Calculated properties

Q: What does AM05 give for a neutral missing oxygen atom (next to 1 Hf, 1 Ti and 1 Zr) in hafnium zirconium titanium oxide HfZr2TiO8 (space group C2/m, #12) (36-atom supercell, referenced to the pure elements) (remark: doubtful: it includes the strain energy of another functional's geometry)?
A: The energy of formation is 6.6 eV.

Task: estimate the r²SCAN result for a neutral gallium-on-aluminum antisite (site 1 of 3) in intermetallic Ca2CuGa3Al4 (space group P-4m2, #115) (simulation box of 30 atoms).
Answer: mean outward displacement of first-shell atoms from the defect site 0.005 angstrom and maximum host-atom displacement 0.014 angstrom

Q: What does PBEsol give for the cadmium zinc sulfide Cd4ZnS5 (space group I-4, #82)?
A: The harmonic mean of the directional hole effective masses is 0.288 mₑ.

Q: What does WC give for intermetallic Zr3PtPd2Al3(10-10) surface (space group P-62m, #189) (17.9 Å slab) (remark: doubtful: it includes the strain energy of another functional's geometry)?
A: The E_surf is 2.1 J m⁻².

Q: What does r²SCAN give for a neutral Ga vacancy in CaIrGaAl (space group R3m) (52-atom cell)?
A: The mean outward displacement of first-shell atoms from the defect site is -0.032 angstrom and the maximum host-atom displacement is 0.174 angstrom.

Task: estimate the HSE12 result for a (110)-oriented surface of tungsten titanium oxide WTiO4 (space group I41md, #109) (11.9 Å slab).
Answer: vacuum work function 4.7 eV

Task: estimate the mTASK result for Sr2SiO4(001) surface (space group Fddd, #70) (6.4 Å slab) (remark: doubtful: the result may have an error that comes from the set-up or the analysis).
Answer: computed minimum direct energy gap 5.854 eV

Task: estimate the PBEsol result for intermetallic VCrRuGa (space group F-43m, #216) (remark: doubtful; without LO-TO splitting).
Answer: highest Γ-point phonon frequency 265 1/cm

Q: What does PBEsol give for intermetallic TiPd4Al3(11-20) surface (space group R-3m, #166) (4.3 Å slab)?
A: The density of states within about 0.2 eV of the Fermi energy is 0.737 states/eV per atom.

Q: What does r²SCAN give for intermetallic Mg2In5Bi (space group Pbam, #55)?
A: The computed band gap is 0.0 eV.

Q: What does PET-OMAD-S (machine-learned potential) give for La2CuAuIn6 (space group Amm2)?
A: The V/N is 24 Å^3/atom.

Task: estimate the r²SCAN result for the (110) surface of Sc3Ru2Ni (space group P4/mmm) (4.5 Å film).
Answer: average nearest-neighbor distance 2.575 angstrom, film thickness measured between the outermost atomic centers 2.359 angstrom and shortest interatomic contact 2.540 angstrom

Task: estimate the r²SCAN result for chromium at the cobalt position in cobalt hafnium fluoride CoHfF6 (space group Fm-3m, #225) (substituted fraction x = 1/4) (remark: doubtful: the run may have ended in a false, metastable or unconverged electronic or spin state).
Answer: mean dopant–neighbour distance over the 6 closest atoms 1.984 angstrom

Task: estimate the HSEsol result for intermetallic HfTiCu (space group P4/nmm, #129).
Answer: computed band gap 0.0 eV

Q: What does r²SCAN give for a (100)-oriented surface of strontium zinc oxide SrZnO2 (space group Pnma, #62) (14.5 Å slab) (remark: doubtful: the cells may differ in a second way, such as a distortion that only some of them made, so their differences needn't come from the stated change)?
A: The electron affinity (EA) is 3.8 eV.

Task: estimate the PBEsol result for GaAl3P2As2 (space group Amm2, #38).
Answer: V/N 22 Å^3/atom